Calculated properties

When substitutional Sn on the In site (SnIn) (site 3 of 5) in In₅Ga₂P₇ (indium gallium phosphide) (space group P1, No. 1) (1-in-10 replacement) is calculated with r²SCAN, the cell length a is 4.095 angstrom, the cell parameter along the b axis is 7.075 angstrom, the unit cell dimension c is 12.34 angstrom, the average nearest-neighbor distance at the 4-coordinate dopant site is 2.575 angstrom and the atomic volume change ΔΩ/Ω0 is 1.128 %.

We ran PET-OMat-S (machine-learned potential) on a neutral Pd vacancy (site 1 of 2) in Pd2Ni12Ge7 (space group P-6) (42-atom cell, from the pure elements) and found that its formation energy is 1.1 eV.

We ran HSE06 on the (110) surface of Hf3ZrPd2 (space group P4mm) (4.6 Å film) and found that its theoretical Eg is 0.0 eV.

When NdOBr (space group P4/nmm, No. 129) is calculated with MVS, the net magnetization is 1.0 Bohr magnetons per atom.